{"compound": "In2Zn3Ni3", "space_group": "Pmm2", "method": "MACE-MPA-0 (machine-learned potential)", "ΔE_f [eV atom⁻¹]": -0.05}
{"compound": "CaCdZn2O4", "space_group": "Amm2", "system": "-1.5% biaxial strain in the (010) plane", "method": "vdW-DF-C09", "average electron effective mass [m₀]": 0.21}